First-principles data

UTiO$_{4}$ (C2/c, monoclinic) was studied in r2SCAN meta-GGA, where its V/N equals 12.2 Å3/atom.